Simulation summary

When CdRhO3 (space group R-3) is calculated with r2SCAN meta-GGA, the bulk modulus is 160 GPa. When cubic lanthanum sesquioxide (space group Ia-3) is calculated with HSE06 hybrid DFT, the calculated direct band gap is 5.12 eV, the bandgap calculated with spin–orbit coupling (SOC) is 4.93 eV, the ρ is 5.93 g/cc and the formation energy ΔEcp relative to the most competing phases is -484 meV per atom. As measured, it has a density of 5.898 g/cm³ (cubic). As measured, La2O3 (C-form, Ia-3) has an optical gap of 5.6 eV (film, onset of strong absorption, UV absorption edge).